Within DFT-r2SCAN, a film of TiNi on AlGaN2(0001) is found to have an interface energy of -1.07 J/m².

Within DFT-r2SCAN, a film of ScCo on diamond(111) is found to have an interface energy of 2.17 J/m².